[DFT (PBEsol)] ordered Ge2.5Sn0.5N4 (Pm), (100) plane strained biaxially by +1%: computed E_g = 1.19 eV
[PET-MAD-S 1.6 (machine-learned potential)] La1 O3 Y1 (P3m1), P = 7.5 GPa: atomic volume = 14.1 Å³ per atom
[DFT (PBE)] Ca1 O2 Ru1 Te1 (P4/mmm): ΔH_f = -0.85 eV atom⁻¹
[PET-MAD-S 1.6 (machine-learned potential)] zinc-blende AlP (F-43m): Vickers hardness H_V from an empirical formula = 7.212 GPa, longitudinal wave velocity of the polycrystalline aggregate = 7.821 km s⁻¹, transverse acoustic velocity v_T in polycrystalline form = 4.514 km s⁻¹, Debye temperature from elastic constants = 544.9 K [experimental value: Vickers hardness = 9.4 GPa (zincblende), Debye temperature = 687 K (300 K)]
[LAK] Cu1 Mg1 P1 (Pnma), [100]–[001] shear strain: +1.5%: computed minimum direct energy gap = 1.137 eV
[DFT (PBEsol)] K2NaGaP2 (Ibam), +3% uniaxial strain along [010]: electron effective mass m* = 0.16 m0
[MACE-MPA-0 (machine-learned potential)] Co2 Cu7 Fe3 (P-4m2): B_0 = 146 GPa
[DFT (PBE)] In1 Sb1 Te2 (I4/mcm): computed E_g = 0.00 eV
[DFT (PBE)] Ca1 Cd1 S3 Zn1 (P3m1), (0001) plane strained biaxially by -1%: energy difference ΔE with respect to the unstrained lattice = 1.540 meV atom⁻¹, average in-plane stress (σ_xx + σ_yy)/2 (tensile > 0) = -0.840 GPa
[DFT-LDA] diamond cubic Pb: B_0 = 35 GPa [experimental value: Pb (Fm-3m): bulk modulus = 43.4 GPa (single crystal, from elastic constants)]
[DFT (PBEsol)] ordered Ta0.5Nb0.5Ru (P4mm): ΔH_f = -0.25 eV atom⁻¹
[DFT-LDA] PdNiGeSi (Pm): d_min(Ge–first shell) = 2.361 angstrom, maximum distance from Ge to its first-shell neighbors = 2.785 angstrom
[PBE+D3(BJ)] F12 Li2 Ti1 W1 (R-3m), (0001) plane strained biaxially by -1.5%: ε_⊥ (normal to the (0001) plane) = 0.895 %
[HSE03] Li4 N4 Nb1 Y1 (P2/m): computed E_g = 1.72 eV
[DFT (PBE)] K2PtCl6-type Rb2MoCl6: computed E_g = 0.00 eV
[SevenNet-0 (machine-learned potential)] NaBiO3 (R3c), started as R3c (remark: without LO-TO splitting): highest-frequency Γ mode without LO–TO splitting = 580 cm^-1
[DFT (PBE)] MnP-type IrSi, [100]–[010] shear strain: +6.75%: density of states N(E) averaged over approximately E_F ± 0.2 eV = 0.391 states/eV per atom, energy difference ΔE with respect to the unstrained lattice = 18.71 meV atom⁻¹, stress in shear = 5.877 GPa
[rev-vdW-DF2] Pd1 Pt1 S2 Se2 (P2_1), uniaxially strained by +3% along [100]: mean ε_trans = -1.403 %
[DFT (PBEsol)] Bi2 Se1 Te2, nanosheet: ionisation energy = 5.43 eV
[DFT-LDA] NbSSe (P63mc): density of states N(E) averaged over approximately E_F ± 0.2 eV = 0.923 states/eV per atom
[HSE06 hybrid DFT] Ge2SbAlS5, sheet (remark: doubtful): electron affinity χ = 4.04 eV
[PET-OMAD-S (machine-learned potential)] CuAu-ordered CuInS2 (P-4m2): C44 = 32.28 GPa, Poisson's ratio (Voigt–Reuss–Hill average) = 0.354, longitudinal wave velocity of the polycrystalline aggregate = 4.641 km s⁻¹, transverse acoustic velocity v_T in polycrystalline form = 2.205 km s⁻¹, Debye temperature from elastic constants = 268.6 K [experimental value: CuInS2 (I-42d): Debye temperature = 273 K (T -> 0 K)]
[PET-OMat-S (machine-learned potential)] ordered W0.5Mo0.5O3 (P4/nmm), (001) plane strained biaxially by +1.5%: energy difference ΔE with respect to the unstrained lattice = 8.334 meV atom⁻¹, average in-plane stress (σ_xx + σ_yy)/2 (tensile > 0) = 6.152 GPa
[r2SCAN meta-GGA] Ge3 Ni4 Pt3 Si1 (P3m1), under biaxial strain of +1.6% in the (0001) plane, other dimensions fixed: mean nearest-neighbour (NN) spacing = 2.430 angstrom, d_min(Ni–first shell) = 2.318 angstrom, maximum distance from Ni to its first-shell neighbors = 2.874 angstrom